First-principles data

[TM] InTi2NbB (P4/mmm): formation energy = -0.4 eV per atom
[r2SCAN] GaInNAs (Pm): formation energy = -0.1 eV per atom
[mBEEF] V2TaSiC4 (P3m1): formation energy = 0.1 eV per atom
[rVV10] PtNa2I2Br4 (P-1): formation energy = -1.1 eV per atom